Calculations on Au5Al2Bi in Immm with r2SCAN yield a R at λ = 450 nm of 66 %, a R at λ = 550 nm of 70 %, a R at λ = 633 nm of 71 % and a R at λ = 650 nm of 71 %.

With r2SCAN, we obtain for Lu4CoB13 in P4/mnc a R at λ = 450 nm of 35 %, a R at λ = 550 nm of 44 %, a R at λ = 633 nm of 45 % and a R at λ = 650 nm of 45 %.

Calculations on dhcp palladium with r2SCAN yield a R at λ = 450 nm of 65 %, a R at λ = 550 nm of 70 %, a R at λ = 633 nm of 70 % and a R at λ = 650 nm of 71 %.

With r2SCAN+U, we obtain for PuCm2O6 in P-3m1 a R at λ = 450 nm of 17 %, a R at λ = 550 nm of 21 %, a R at λ = 633 nm of 24 % and a R at λ = 650 nm of 25 %.